Computed values

| Crystal | Space group | System | Theory | Volume [A^3/atom] |
|---|---|---|---|---|
| TiSi3C4 | P-4m2 | +2% biaxial strain in the (001) plane | GGA-PBEsol | 11.2 |